Computed values

- PdIn2 [I4/mcm]: hybrid DFT (HSE06) minimum optical phonon frequency ω_min at the Γ point (imaginary modes negative) 77.50 cm-1
- VSnS3Se [P3m1], on the lattice of VPtS3Se: r2SCAN+D3(BJ) minimum optical phonon frequency ω_min at the Γ point (imaginary modes negative) 45.23 cm-1